Simulation summary

V6Mo5Fe in Immm by r2SCAN meta-GGA -> average Bader volume of V 10.7 Å³, average Bader volume of Mo 17.7 Å³, average Bader volume of Fe 14.9 Å³
K₄Ti₂(O₂)₂F₈·H₂O in C2/c by r2SCAN meta-GGA -> average Bader volume of K 19.3 Å³, average Bader volume of Ti 6.6 Å³, average Bader volume of O 15.8 Å³, average Bader volume of H 2.0 Å³, average Bader volume of F 15.2 Å³
In₄Ni₂Y₃ in P6̄ by r2SCAN meta-GGA -> average Bader volume of Y 16.5 Å³, average Bader volume of Ni 20.2 Å³, average Bader volume of In 26.2 Å³
Cr₄Mo in I4/m by r2SCAN meta-GGA -> average Bader volume of Mo 17.0 Å³, average Bader volume of Cr 12.6 Å³
C₆H₁₆I₄N₂Pb in P2₁/c by r2SCAN+rVV10 -> average Bader volume of N 13.4 Å³, average Bader volume of H 5.5 Å³, average Bader volume of Pb 26.8 Å³, average Bader volume of C 10.6 Å³, average Bader volume of I 53.5 Å³
MnZn₃Se₄ in P4̄3m by r2SCAN meta-GGA -> average Bader volume of Zn 14.6 Å³, average Bader volume of Mn 12.8 Å³, average Bader volume of Se 33.0 Å³
V₂Ni₂O₇ in P2₁/c by r2SCAN+U -> average Bader volume of Ni 8.6 Å³, average Bader volume of V 7.5 Å³, average Bader volume of O 13.2 Å³
Sc₂LaRb₃Se₆ in C2/m by r2SCAN+rVV10 -> average Bader volume of Rb 28.0 Å³, average Bader volume of La 21.8 Å³, average Bader volume of Sc 11.2 Å³, average Bader volume of Se 37.3 Å³
ordered TlIn₀.₅Ga₀.₅I₂ in P2/m by r2SCAN+rVV10 -> average Bader volume of Tl 33.6 Å³, average Bader volume of In 31.1 Å³, average Bader volume of Ga 25.8 Å³, average Bader volume of I 48.6 Å³
Li3Y3ZrSe8 in R-3m by r2SCAN meta-GGA -> average Bader volume of Li 4.0 Å³, average Bader volume of Y 15.0 Å³, average Bader volume of Zr 13.4 Å³, average Bader volume of Se 36.6 Å³
Bi₅ZrY₃ in P6₃/mcm by r2SCAN+rVV10 -> average Bader volume of Y 17.6 Å³, average Bader volume of Zr 17.1 Å³, average Bader volume of Bi 36.0 Å³
Sr3Pt4Ga4 in Immm by r2SCAN meta-GGA -> average Bader volume of Sr 18.8 Å³, average Bader volume of Pt 29.4 Å³, average Bader volume of Ga 17.7 Å³
AuTiZr₂C in P4/mmm by r2SCAN meta-GGA -> average Bader volume of Zr 14.0 Å³, average Bader volume of Ti 11.2 Å³, average Bader volume of Au 31.9 Å³, average Bader volume of C 14.0 Å³
ordered Ba₀.₅Sr₀.₅Cl₂ in R3̄m by r2SCAN+rVV10 -> average Bader volume of Ba 26.0 Å³, average Bader volume of Sr 19.0 Å³, average Bader volume of Cl 32.4 Å³
Ru₂Y₅ in C2/c by r2SCAN meta-GGA -> average Bader volume of Y 20.7 Å³, average Bader volume of Ru 39.4 Å³
Ga₂V₄N in I4₁/amd by r2SCAN meta-GGA -> average Bader volume of V 11.0 Å³, average Bader volume of Ga 17.5 Å³, average Bader volume of N 9.7 Å³
La3Ni2Ga in P21/c by r2SCAN meta-GGA -> average Bader volume of La 26.2 Å³, average Bader volume of Ni 21.7 Å³, average Bader volume of Ga 27.6 Å³
Al₂YBa₃O₈ in P2/c by r2SCAN meta-GGA -> average Bader volume of Ba 24.1 Å³, average Bader volume of Y 11.9 Å³, average Bader volume of Al 3.5 Å³, average Bader volume of O 16.4 Å³
NpAgRbSe₃ in Cmcm by r2SCAN+rVV10 -> average Bader volume of Rb 27.6 Å³, average Bader volume of Ag 20.6 Å³, average Bader volume of Np 20.2 Å³, average Bader volume of Se 33.6 Å³
In₂Au₂Mg₂Ca in R3̄m by r2SCAN meta-GGA -> average Bader volume of Ca 14.9 Å³, average Bader volume of Mg 7.2 Å³, average Bader volume of Au 37.1 Å³, average Bader volume of In 27.6 Å³
TlCrPuO6 in P-31c by r2SCAN+U -> average Bader volume of Tl 15.8 Å³, average Bader volume of Cr 7.5 Å³, average Bader volume of Pu 14.1 Å³, average Bader volume of O 12.9 Å³
C₁₉H₂₀O in Cmc2₁ by r2SCAN+rVV10 -> average Bader volume of C 10.1 Å³, average Bader volume of H 6.8 Å³, average Bader volume of O 17.7 Å³
Al₄SrRaO₈ in Imm2 by r2SCAN meta-GGA -> average Bader volume of Ra 28.5 Å³, average Bader volume of Sr 16.7 Å³, average Bader volume of Al 3.5 Å³, average Bader volume of O 17.2 Å³
MgHfRuIr in F-43m by r2SCAN meta-GGA -> average Bader volume of Mg 5.0 Å³, average Bader volume of Hf 12.4 Å³, average Bader volume of Ru 21.1 Å³, average Bader volume of Ir 25.1 Å³
MnRu₂Ge in Fm3̄m by r2SCAN meta-GGA -> average Bader volume of Ru 15.6 Å³, average Bader volume of Mn 9.6 Å³, average Bader volume of Ge 12.4 Å³
Ag2Au3In2 in C2/m by r2SCAN meta-GGA -> average Bader volume of Ag 17.7 Å³, average Bader volume of Au 20.3 Å³, average Bader volume of In 17.2 Å³
Y3SbAs2 in Immm by r2SCAN+rVV10 -> average Bader volume of Y 16.0 Å³, average Bader volume of Sb 39.6 Å³, average Bader volume of As 34.6 Å³
CrK₃S₄ in Fmm2 by r2SCAN+rVV10 -> average Bader volume of K 21.6 Å³, average Bader volume of Cr 10.1 Å³, average Bader volume of S 34.9 Å³
AlCu in I4₁/amd by r2SCAN meta-GGA -> average Bader volume of Cu 15.8 Å³, average Bader volume of Al 10.5 Å³
Ba3B2Se6 in C2/m by r2SCAN+rVV10 -> average Bader volume of Ba 28.5 Å³, average Bader volume of B 7.8 Å³, average Bader volume of Se 36.8 Å³
Cu₂Mg₄Y₃ in C2/m by r2SCAN meta-GGA -> average Bader volume of Y 21.9 Å³, average Bader volume of Mg 17.8 Å³, average Bader volume of Cu 38.4 Å³
La2FeAl in Cm by r2SCAN meta-GGA -> average Bader volume of La 34.5 Å³, average Bader volume of Fe 25.4 Å³, average Bader volume of Al 17.4 Å³